First-principles data

BN (F-43m), interstitial O, neutral, 1e20 defects/cm³ by r2SCAN + T-matrix and Boltzmann transport (remark: this method missed its lab check) -> LTC at room temperature with the defect modelled as massless and altering only the interatomic force constants 469 W/(m K)
gas-phase elimination of atomic hydrogen from InH$_2$(NH$_3$)⁺ yielding InH(NH$_3$)⁺ by ωB97M-V//ωB97X-D3(BJ) (remark: not checked against measurements) -> fragmentation energy at 0 K 3.01 eV
single nickel adatom on suspended monolayer MoS$_2$ (1H polytype) without defects, where it lands by r2SCAN+rVV10 (remark: this method missed its lab check) -> distance from the sheet's mid-plane 2.50 angstrom
initially bare Si0.5Ge0.5(100), with buckled dimers (p(2×2)), after adsorbing 8.2 F per nm², removal of one surface atom as SiF3(g), 1.23 nm² cell by r2SCAN+rVV10 (remark: not checked against measurements; a rebuilt layer, which a real surface needn't reach; an upper bound; one random arrangement of the alloy) -> ΔE$_{rem}$ (minimum over sites found, any ligands supplied by the surface) 2.99 eV
pristine RuAl(110), surface Al atom (bonded to 6 Ru and 3 Al, and to F of the adsorbate; level with the adsorbate-free surface's top heavy atom) beside reacted ClF3 (split into Cl (on Al and Ru), F (on Al and Ru) and 2 × F (on Al)), coverage 1.00 per nm² by r2SCAN ΔSCF on r2SCAN+rVV10 geometries (remark: its lab check passed, but had no case like this; its calibration, in a metal, may not carry over; other products may be lower) -> Fermi-referenced Al 2p3/2 XPS binding energy calibrated to a single measured peak 72.28 eV
the reaction RuCp2* → Ru(Cp)* + (Cp)* on Ru(0001) precovered with 3.8 NH per nm², 1.59 nm² cell by RPBE//rev-vdW-DF2 (remark: the saddle is mainly another motion than the bond's breaking) -> energy of the activated complex relative to the reactant in the gas phase 2.61 eV
low-density amorphous InGaZnO$_4$ (5.24 g/cm³), Ga atom (neighbours O at 1.84, 1.88 and 1.91 Å; nearest metal Zn at 2.68 Å; 1.57 Å from the defect) with the most spin in its sphere at an O vacancy (charge +1; the missing O was bonded to 1 In, 1 Ga and 1 Zn; nearest metals Ga at 1.6 Å, Zn at 2.4 Å, In at 3.3 Å, Zn at 3.3 Å and Zn at 3.4 Å) by HSE06 on r2SCAN geometries (remark: not checked against measurements; a learned potential made the glass; this method's Ga and In couplings were 30 to 70% too small in two measured radicals; the isotropic part lacks core polarization; this form is never the stable one in HSE06) -> ⁶⁹Ga isotropic hyperfine coupling constant 2630 MHz, ⁶⁹Ga hyperfine tensor principal component with the smallest absolute value 2551 MHz, principal ⁶⁹Ga hyperfine coupling constant of intermediate magnitude 2557 MHz, ⁶⁹Ga hyperfine tensor eigenvalue of greatest magnitude 2782 MHz
a fault with a vector of about [0.6 -0.7 0.5], which began as the Ir-rich antiphase boundary on (2 1 0) with displacement vector 1/2[1 -1 1] in CsCl-type IrAl by PBEsol + Landauer transport (remark: the same calculation in r2SCAN missed its lab check on pure metals' clean boundaries; it slid to another displacement vector as it relaxed) -> areal resistance 4.31 fΩ m², mean electron reflectance 58.7 %, area-normalised Landauer conductance, G/A 0.1361 ×10¹⁵ S/m²
ligand substitution reaction [Fe(C$_2$H$_3$N$_3$)(H$_2$O)$_5$]³⁺ + C$_2$H$_3$N$_3$ → [Fe(C$_2$H$_3$N$_3$)$_2$(H$_2$O)$_4$]³⁺ + H$_2$O in water, ligand, in any protonation state: 1,2,4-triazole by LC-ωPBE-D3(BJ)/SMD//B3LYP-D4 with no outer waters (remark: the same calculation in ωB97M-V/SMD missed its lab check; the method's mean absolute error on like measurements is 8.8 log units) -> log10 of the stability constant at 25 °C 2.3
an isolated pair of neutral Mg and Y atoms, lowest electronic state found, relative to the separate atoms by scalar-relativistic MP2 (remark: not checked against measurements) -> interatomic potential at 0.25 Å 5516.5 eV, interatomic potential at 0.3 Å 3596.0 eV, interatomic potential at 0.35 Å 2458.1 eV, interatomic potential at 0.4 Å 1755.8 eV, interatomic potential at 0.45 Å 1298.4 eV, interatomic potential at 0.5 Å 975.2 eV
α-cristobalite SiO2(101) with 4.9 single silanols per nm², reaction O-H* + SiMe3(NHSiMe3) → O-SiMe2(NHSiMe3)* + CH4 (first ligand exchange), 1.63 nm² cell by HSE06-D3(BJ)//r2SCAN+rVV10 (remark: r2SCAN+rVV10 missed its lab check on barriers) -> barrier height ΔE‡ referenced to the adsorbed reactant state 1.90 eV, E$_{TS}$ relative to the separated reactants 0.88 eV, activation barrier for the reverse reaction, starting from the adsorbed products 3.30 eV, overall ΔE‡ including the desorption step (greatest rise from any state to any that follows it) 1.90 eV
bare GaN(10$\bar{1}$0) surface, reaction AsH3(g) → AsH2* + H* (dissociative adsorption; AsH2 goes to the Ga atom and H to the N atom) at two bonded surface atoms (bare Ga and bare N), 1.32 nm² cell by ωB97M-V//r2SCAN+rVV10 (remark: not checked against measurements) -> adsorption energy before reaction (negative if bound) -0.86 eV, reaction energy from separated reactants to product -2.62 eV